CuPd2F6 (P21/c) by DFT-r2SCAN -> max. atomic moment 1.35 μB, volume magnetization μ_0M 0.00 T, energy by which FM order is favored over the best competing order -82 meV per magnetic atom
hexagonal AcCrGe3 (actinium chromium germanide) (P63/mmc, hexagonal) by DFT-r2SCAN -> max. atomic moment 3.01 μB, volume magnetization μ_0M 0.00 T, modulus of the electron spin polarization P(E_F) 0.00 %, energy by which FM order is favored over the best competing order -56 meV per magnetic atom